* tetragonal BeO₂Zn (space group I4̄2d, no. 122), temperature: 300, mass of: Be, mass: 65.4: Boltzmann equation in r2SCAN, with Be's mass set to 65.4 mean lattice thermal conductivity at 300 K by the Boltzmann equation in r2SCAN, with one element's mass changed 29.77 W/(m K), lattice thermal conductivity in its best direction at 300 K by the Boltzmann equation in r2SCAN, with one element's mass changed 31.67 W/(m K), lattice thermal conductivity in its worst direction at 300 K by the Boltzmann equation in r2SCAN, with one element's mass changed 25.96 W/(m K), ratio of the best direction's lattice thermal conductivity to the worst's at 300 K by the Boltzmann equation in r2SCAN, with one element's mass changed 1.22, mean lattice thermal conductivity with one isotope of each element at 300 K by the Boltzmann equation in r2SCAN, with one element's mass changed 31.06 W/(m K), mean width of the phonons, as a share of their frequency, at 300 K by the Boltzmann equation in r2SCAN, with one element's mass changed 1.21 %
* rhombohedral magnesium fluosilicate (MgSiF₆) (space group R3̄, no. 148), temperature: 300, mass of: Si, mass: 195.1: Boltzmann equation in r2SCAN, with Si's mass set to 195.1 mean lattice thermal conductivity at 300 K by the Boltzmann equation in r2SCAN, with one element's mass changed 8.74 W/(m K), lattice thermal conductivity in its best direction at 300 K by the Boltzmann equation in r2SCAN, with one element's mass changed 10.08 W/(m K), lattice thermal conductivity in its worst direction at 300 K by the Boltzmann equation in r2SCAN, with one element's mass changed 8.07 W/(m K), ratio of the best direction's lattice thermal conductivity to the worst's at 300 K by the Boltzmann equation in r2SCAN, with one element's mass changed 1.25, mean lattice thermal conductivity with one isotope of each element at 300 K by the Boltzmann equation in r2SCAN, with one element's mass changed 8.87 W/(m K), mean width of the phonons, as a share of their frequency, at 300 K by the Boltzmann equation in r2SCAN, with one element's mass changed 1.89 %
* rhombohedral Ga₁₂MgO₁₉ (space group R3̄, no. 148), temperature: 300, mass of: Mg, mass: 58.7: Boltzmann equation in r2SCAN, with Mg's mass set to 58.7 mean lattice thermal conductivity at 300 K by the Boltzmann equation in r2SCAN, with one element's mass changed 7.37 W/(m K), lattice thermal conductivity in its best direction at 300 K by the Boltzmann equation in r2SCAN, with one element's mass changed 7.80 W/(m K), lattice thermal conductivity in its worst direction at 300 K by the Boltzmann equation in r2SCAN, with one element's mass changed 7.15 W/(m K), ratio of the best direction's lattice thermal conductivity to the worst's at 300 K by the Boltzmann equation in r2SCAN, with one element's mass changed 1.09, mean lattice thermal conductivity with one isotope of each element at 300 K by the Boltzmann equation in r2SCAN, with one element's mass changed 7.40 W/(m K), mean width of the phonons, as a share of their frequency, at 300 K by the Boltzmann equation in r2SCAN, with one element's mass changed 1.69 %
* tetragonal As₂Ge₃Si₄Zn (space group I4̄m2, no. 119), temperature: 300, mass of: Si, mass: 72.6: Boltzmann equation in r2SCAN, with Si's mass set to 72.6 mean lattice thermal conductivity at 300 K by the Boltzmann equation in r2SCAN, with one element's mass changed 31.41 W/(m K), lattice thermal conductivity in its best direction at 300 K by the Boltzmann equation in r2SCAN, with one element's mass changed 36.79 W/(m K), lattice thermal conductivity in its worst direction at 300 K by the Boltzmann equation in r2SCAN, with one element's mass changed 20.64 W/(m K), ratio of the best direction's lattice thermal conductivity to the worst's at 300 K by the Boltzmann equation in r2SCAN, with one element's mass changed 1.78, mean lattice thermal conductivity with one isotope of each element at 300 K by the Boltzmann equation in r2SCAN, with one element's mass changed 33.33 W/(m K), mean width of the phonons, as a share of their frequency, at 300 K by the Boltzmann equation in r2SCAN, with one element's mass changed 0.43 %
* hexagonal AsGaSeSi (space group P6̄m2, no. 187), temperature: 300, mass of: Ga, mass: 24.0: Boltzmann equation in r2SCAN+D4, with Ga's mass set to 24 mean lattice thermal conductivity at 300 K by the Boltzmann equation in r2SCAN, with one element's mass changed 43.36 W/(m K), lattice thermal conductivity in its best direction at 300 K by the Boltzmann equation in r2SCAN, with one element's mass changed 64.28 W/(m K), lattice thermal conductivity in its worst direction at 300 K by the Boltzmann equation in r2SCAN, with one element's mass changed 1.53 W/(m K), ratio of the best direction's lattice thermal conductivity to the worst's at 300 K by the Boltzmann equation in r2SCAN, with one element's mass changed 41.89, mean lattice thermal conductivity with one isotope of each element at 300 K by the Boltzmann equation in r2SCAN, with one element's mass changed 47.97 W/(m K), mean width of the phonons, as a share of their frequency, at 300 K by the Boltzmann equation in r2SCAN, with one element's mass changed 0.36 %
* chalcopyrite cadmium germanium diphosphide (space group I4̄2d, no. 122), temperature: 300, mass of: Ge, mass: 118.7: Boltzmann equation in r2SCAN, with Ge's mass set to 118.7 mean lattice thermal conductivity at 300 K by the Boltzmann equation in r2SCAN, with one element's mass changed 17.01 W/(m K), lattice thermal conductivity in its best direction at 300 K by the Boltzmann equation in r2SCAN, with one element's mass changed 17.14 W/(m K), lattice thermal conductivity in its worst direction at 300 K by the Boltzmann equation in r2SCAN, with one element's mass changed 16.94 W/(m K), ratio of the best direction's lattice thermal conductivity to the worst's at 300 K by the Boltzmann equation in r2SCAN, with one element's mass changed 1.01, mean lattice thermal conductivity with one isotope of each element at 300 K by the Boltzmann equation in r2SCAN, with one element's mass changed 18.00 W/(m K), mean width of the phonons, as a share of their frequency, at 300 K by the Boltzmann equation in r2SCAN, with one element's mass changed 0.48 %
* monoclinic CdCs₂Se₄Sn (space group C2/c, no. 15), temperature: 300, mass of: Cs, mass: 39.1: Boltzmann equation in r2SCAN+rVV10, with Cs's mass set to 39.1 mean lattice thermal conductivity at 300 K by the Boltzmann equation in r2SCAN, with one element's mass changed 0.31 W/(m K), lattice thermal conductivity in its best direction at 300 K by the Boltzmann equation in r2SCAN, with one element's mass changed 0.35 W/(m K), lattice thermal conductivity in its worst direction at 300 K by the Boltzmann equation in r2SCAN, with one element's mass changed 0.23 W/(m K), ratio of the best direction's lattice thermal conductivity to the worst's at 300 K by the Boltzmann equation in r2SCAN, with one element's mass changed 1.54, mean lattice thermal conductivity with one isotope of each element at 300 K by the Boltzmann equation in r2SCAN, with one element's mass changed 0.31 W/(m K), mean width of the phonons, as a share of their frequency, at 300 K by the Boltzmann equation in r2SCAN, with one element's mass changed 7.67 %
* NaMgBi (space group P4/nmm), temperature: 300, mass of: Bi, mass: 121.8: Boltzmann equation in r2SCAN+rVV10, with Bi's mass set to 121.8 mean lattice thermal conductivity at 300 K by the Boltzmann equation in r2SCAN, with one element's mass changed 2.52 W/(m K), lattice thermal conductivity in its best direction at 300 K by the Boltzmann equation in r2SCAN, with one element's mass changed 2.96 W/(m K), lattice thermal conductivity in its worst direction at 300 K by the Boltzmann equation in r2SCAN, with one element's mass changed 1.65 W/(m K), ratio of the best direction's lattice thermal conductivity to the worst's at 300 K by the Boltzmann equation in r2SCAN, with one element's mass changed 1.79, mean lattice thermal conductivity with one isotope of each element at 300 K by the Boltzmann equation in r2SCAN, with one element's mass changed 2.56 W/(m K), mean width of the phonons, as a share of their frequency, at 300 K by the Boltzmann equation in r2SCAN, with one element's mass changed 3.05 %
* O₄Sc₂Zn spinel, temperature: 300, mass of: Zn, mass: 200.0: Boltzmann equation in r2SCAN, with Zn's mass set to 200 mean lattice thermal conductivity at 300 K by the Boltzmann equation in r2SCAN, with one element's mass changed 11.85 W/(m K), lattice thermal conductivity in its best direction at 300 K by the Boltzmann equation in r2SCAN, with one element's mass changed 11.85 W/(m K), lattice thermal conductivity in its worst direction at 300 K by the Boltzmann equation in r2SCAN, with one element's mass changed 11.85 W/(m K), ratio of the best direction's lattice thermal conductivity to the worst's at 300 K by the Boltzmann equation in r2SCAN, with one element's mass changed 1.00, mean lattice thermal conductivity with one isotope of each element at 300 K by the Boltzmann equation in r2SCAN, with one element's mass changed 12.03 W/(m K), mean width of the phonons, as a share of their frequency, at 300 K by the Boltzmann equation in r2SCAN, with one element's mass changed 1.70 %
* LuAuO2 (space group R-3m), temperature: 300, mass of: Au, mass: 63.5: Boltzmann equation in r2SCAN, with Au's mass set to 63.5 mean lattice thermal conductivity at 300 K by the Boltzmann equation in r2SCAN, with one element's mass changed 10.60 W/(m K), lattice thermal conductivity in its best direction at 300 K by the Boltzmann equation in r2SCAN, with one element's mass changed 10.94 W/(m K), lattice thermal conductivity in its worst direction at 300 K by the Boltzmann equation in r2SCAN, with one element's mass changed 10.43 W/(m K), ratio of the best direction's lattice thermal conductivity to the worst's at 300 K by the Boltzmann equation in r2SCAN, with one element's mass changed 1.05, mean lattice thermal conductivity with one isotope of each element at 300 K by the Boltzmann equation in r2SCAN, with one element's mass changed 10.60 W/(m K), mean width of the phonons, as a share of their frequency, at 300 K by the Boltzmann equation in r2SCAN, with one element's mass changed 4.25 %
* cubic Be₃Se₄Zn (space group P4̄3m, no. 215), temperature: 300, mass of: Zn, mass: 24.3: Boltzmann equation in r2SCAN, with Zn's mass set to 24.3 mean lattice thermal conductivity at 300 K by the Boltzmann equation in r2SCAN, with one element's mass changed 46.23 W/(m K), lattice thermal conductivity in its best direction at 300 K by the Boltzmann equation in r2SCAN, with one element's mass changed 46.23 W/(m K), lattice thermal conductivity in its worst direction at 300 K by the Boltzmann equation in r2SCAN, with one element's mass changed 46.23 W/(m K), ratio of the best direction's lattice thermal conductivity to the worst's at 300 K by the Boltzmann equation in r2SCAN, with one element's mass changed 1.00, mean lattice thermal conductivity with one isotope of each element at 300 K by the Boltzmann equation in r2SCAN, with one element's mass changed 57.75 W/(m K), mean width of the phonons, as a share of their frequency, at 300 K by the Boltzmann equation in r2SCAN, with one element's mass changed 0.46 %
* MnAlSi (space group I4mm), temperature: 300, grain: 20, mass of: Al, mass: 10.8: Boltzmann equation in r2SCAN, with Al's mass set to 10.8 mean lattice thermal conductivity at 300 K by the Boltzmann equation in r2SCAN, with one element's mass changed 40.41 W/(m K), lattice thermal conductivity in its best direction at 300 K by the Boltzmann equation in r2SCAN, with one element's mass changed 43.22 W/(m K), lattice thermal conductivity in its worst direction at 300 K by the Boltzmann equation in r2SCAN, with one element's mass changed 34.79 W/(m K), ratio of the best direction's lattice thermal conductivity to the worst's at 300 K by the Boltzmann equation in r2SCAN, with one element's mass changed 1.24, mean lattice thermal conductivity with one isotope of each element at 300 K by the Boltzmann equation in r2SCAN, with one element's mass changed 41.03 W/(m K), mean width of the phonons, as a share of their frequency, at 300 K by the Boltzmann equation in r2SCAN, with one element's mass changed 0.50 %
* hexagonal LiMo₂Se₆V (space group P6₃/mcm, no. 193), temperature: 300, mass of: Li, mass: 1.0: Boltzmann equation in r2SCAN, with Li's mass set to 1 mean lattice thermal conductivity at 300 K by the Boltzmann equation in r2SCAN, with one element's mass changed 24.28 W/(m K), lattice thermal conductivity in its best direction at 300 K by the Boltzmann equation in r2SCAN, with one element's mass changed 35.28 W/(m K), lattice thermal conductivity in its worst direction at 300 K by the Boltzmann equation in r2SCAN, with one element's mass changed 2.28 W/(m K), ratio of the best direction's lattice thermal conductivity to the worst's at 300 K by the Boltzmann equation in r2SCAN, with one element's mass changed 15.45, mean lattice thermal conductivity with one isotope of each element at 300 K by the Boltzmann equation in r2SCAN, with one element's mass changed 25.58 W/(m K), mean width of the phonons, as a share of their frequency, at 300 K by the Boltzmann equation in r2SCAN, with one element's mass changed 1.10 %